Computed values

oxidative addition Rh(CH2CHCH2)(CO)(g) + HI(g) → RhH(CH2CHCH2)I(CO)(g); ωB97X-D3(BJ); first reactant's Hirshfeld charge on rhodium: 0.19 e; internuclear distance of the reacting I–H bond in the second reactant: 1.61 Å; Mayer bond order of the second reactant's reacting iodine–hydrogen bond: 0.99; charge on the iodine centre in the second reactant by Hirshfeld partitioning: -0.06 e
gas-phase oxidative addition Rh(MeCp) + H2 → RhH2(MeCp); ωB97X-D3(BJ); first reactant's Hirshfeld charge on rhodium: 0.23 e; length of the H-H bond of the second reactant that undergoes reaction: 0.76 Å; second-reactant H–H Mayer bond order for the bond that reacts: 1.00
oxygen atom transfer between RhCl(CO) and N2O to give RhOCl(CO) and N2 in the gas phase; ωB97X-D3(BJ); first reactant's Hirshfeld charge on rhodium: 0.40 e; internuclear distance of the reacting N–O bond in the second reactant: 1.18 Å; Mayer bond order of the second reactant's reacting nitrogen–oxygen bond: 1.74; partial atomic charge (Hirshfeld) on the reacting nitrogen of the second reactant: 0.22 e
oxidative addition RhCl(PF3)2(g) + SiH2Cl2(g) → Rh(SiH2Cl)Cl2(PF3)2(g); ωB97X-D3(BJ); first reactant's Hirshfeld charge on rhodium: 0.13 e; internuclear distance of the reacting Si–Cl bond in the second reactant: 2.04 Å; Mayer bond order of the second reactant's reacting silicon–chlorine bond: 1.18; charge on the silicon centre in the second reactant by Hirshfeld partitioning: 0.35 e
the gas-phase oxidative addition Rh(acac)(cod) + SiH2Cl2 → RhH(SiHCl2)(acac)(cod), acac: acetylacetonate, cod: 1,5-cyclooctadiene; ωB97X-D3(BJ); first reactant's Hirshfeld charge on rhodium: 0.34 e; internuclear distance of the reacting Si–H bond in the second reactant: 1.47 Å; Mayer bond order of the second reactant's reacting silicon–hydrogen bond: 0.94; charge on the silicon centre in the second reactant by Hirshfeld partitioning: 0.35 e
the gas-phase oxidative addition Rh(CH2CHCH2)(CO)2 + SiH2Cl2 → Rh(CH2CHCH2)(SiH2Cl)Cl(CO)2; ωB97X-D3(BJ); first reactant's Hirshfeld charge on rhodium: 0.16 e; internuclear distance of the reacting Si–Cl bond in the second reactant: 2.04 Å; Mayer bond order of the second reactant's reacting silicon–chlorine bond: 1.18; charge on the silicon centre in the second reactant by Hirshfeld partitioning: 0.35 e
vapor-phase reaction of the acetylacetonate complex Rh(acac) with H2 yielding RhH2(acac), acac: acetylacetonate; ωB97X-D3(BJ) (remark: a ground state's spin is unsure); first reactant's Hirshfeld charge on rhodium: 0.36 e
oxidative addition RhCl(CO)(g) + HI(g) → RhHClI(CO)(g); ωB97X-D3(BJ); first reactant's Hirshfeld charge on rhodium: 0.40 e; internuclear distance of the reacting I–H bond in the second reactant: 1.61 Å; Mayer bond order of the second reactant's reacting iodine–hydrogen bond: 0.99; charge on the iodine centre in the second reactant by Hirshfeld partitioning: -0.06 e